First-principles data

Hg₄PbSe₄Te [I4̄m2, tetragonal], on the lattice of CdHg4Se4Te / r2SCAN / average nearest-neighbor distance 2.674 Å / ⟨d⟩ from the Pb site to its 4 NNs 2.884 Å
ZrVSn [P4/nmm], on the lattice of ZrTiSn / r2SCAN / average nearest-neighbor distance 2.850 Å / ⟨d⟩ from the V site to its 8 NNs 2.819 Å
distrontium cuprate (Sr₂CuO₃) [Immm, orthorhombic], +2% uniaxial strain along [001], other dimensions held / r2SCAN / average nearest-neighbor distance 2.167 Å / minimum first-shell coordination distance d_min of Cu 1.964 Å / longest Cu–neighbour distance in the first coordination sphere 1.965 Å
As₄BeGe₂Mg [I4̄, tetragonal], on the lattice of MgBeSn2As4 / r2SCAN / average nearest-neighbor distance 2.467 Å / ⟨d⟩ from the Ge site to its 4 NNs 2.531 Å
Pb4SiGe3 [P3m1], -2.25% biaxial strain in the (10-10) plane, other dimensions held / r2SCAN / average nearest-neighbor distance 2.615 Å / minimum first-shell coordination distance d_min of Ge 2.394 Å / longest Ge–neighbour distance in the first coordination sphere 2.714 Å
hexagonal InGaO3 [P63/mmc], +2.25% shear strain between [0001] and [11-20] / r2SCAN / average nearest-neighbor distance 1.985 Å / minimum first-shell coordination distance d_min of Ga 1.917 Å / longest Ga–neighbour distance in the first coordination sphere 1.958 Å
Ga3AlP2As2 [Fmm2], +1.8% shear strain between [010] and [001] / r2SCAN / average nearest-neighbor distance 2.389 Å / minimum first-shell coordination distance d_min of Ga 2.372 Å / longest Ga–neighbour distance in the first coordination sphere 2.447 Å
GeSi₄Sn [I4̄m2, tetragonal], +3.6% shear strain between [110] and [001] / r2SCAN / average nearest-neighbor distance 2.403 Å / minimum first-shell coordination distance d_min of Sn 2.542 Å / longest Sn–neighbour distance in the first coordination sphere 2.568 Å
chalcopyrite silver gallium sulfide, +1.5% uniaxial strain along [001], other dimensions held / r2SCAN / average nearest-neighbor distance 2.364 Å / minimum first-shell coordination distance d_min of Ag 2.568 Å / longest Ag–neighbour distance in the first coordination sphere 2.568 Å
CaC2-type barium peroxide, +1.5% uniaxial strain along [001], other dimensions held / r2SCAN / average nearest-neighbor distance 1.902 Å / longest Ba–neighbour distance in the first coordination sphere 2.795 Å
Al₇As₆P [R3m, rhombohedral], on the lattice of Ga7PAs6 / r2SCAN / average nearest-neighbor distance 2.432 Å / ⟨d⟩ from the Al site to its 4 NNs 2.441 Å
AgCu₂Pd₃ [P3̄m1, trigonal], +2.4% shear strain between [11-20] and [0001] / r2SCAN / average nearest-neighbor distance 2.614 Å / minimum first-shell coordination distance d_min of Cu 2.584 Å / longest Cu–neighbour distance in the first coordination sphere 2.754 Å
ordered Si₀.₅Ge₀.₅ [R3̄m, rhombohedral], +1.5% biaxial strain in the (0001) plane, other dimensions held / r2SCAN / average nearest-neighbor distance 2.413 Å / minimum first-shell coordination distance d_min of Ge 2.413 Å / longest Ge–neighbour distance in the first coordination sphere 2.450 Å
F₆LaRh [R3̄, rhombohedral] / PBEsol / average nearest-neighbor distance 2.011 Å
Ba2Au [P-3m1], +4.5% shear strain between [11-20] and [0001] / r2SCAN / average nearest-neighbor distance 3.258 Å / minimum first-shell coordination distance d_min of Au 3.258 Å / longest Au–neighbour distance in the first coordination sphere 3.279 Å
vacancy-ordered double perovskite cesium hexachloroplumbate(IV), on the lattice of Cs2GeCl6 / HSE06 / average nearest-neighbor distance 2.788 Å / ⟨d⟩ from the Pb site to its 6 NNs 2.524 Å
MgPb₂Te₄Zn [R3m, rhombohedral], on the lattice of MgHg2ZnTe4 / r2SCAN / average nearest-neighbor distance 2.755 Å / ⟨d⟩ from the Pb site to its 4 NNs 2.982 Å
scandium oxysulfide (Sc₂O₂S) [P3̄m1, trigonal], on the lattice of Sc2O2Se / r2SCAN / average nearest-neighbor distance 2.265 Å / ⟨d⟩ from the S site to its 18 NNs 3.177 Å
Ga3AlNAs3 [Pmm2], on the lattice of Ga3AlNP3 / r2SCAN / average nearest-neighbor distance 2.231 Å / ⟨d⟩ from the As site to its 4 NNs 2.343 Å
As₅Ga₄In₂P [Pmm2, orthorhombic], -3.6% uniaxial strain along [001], other dimensions held / HSE06 / average nearest-neighbor distance 2.429 Å / minimum first-shell coordination distance d_min of Ga 2.350 Å / longest Ga–neighbour distance in the first coordination sphere 2.448 Å
GeNiTi [P6̄m2, hexagonal], on the lattice of TiIrGe / r2SCAN / average nearest-neighbor distance 2.585 Å / ⟨d⟩ from the Ni site to its 3 NNs 2.456 Å
BaBiO₆Sb [P312, trigonal], on the lattice of BaBiAsO6 / r2SCAN / average nearest-neighbor distance 2.059 Å / ⟨d⟩ from the Sb site to its 6 NNs 1.975 Å
SiSrY [I4/mmm, tetragonal], on the lattice of SrYGa / r2SCAN / average nearest-neighbor distance 3.073 Å / ⟨d⟩ from the Si site to its 10 NNs 3.369 Å
GaTaV [Imma, orthorhombic], +1% biaxial strain in the (100) plane, other dimensions held / r2SCAN / average nearest-neighbor distance 2.650 Å / minimum first-shell coordination distance d_min of V 2.472 Å / longest V–neighbour distance in the first coordination sphere 2.551 Å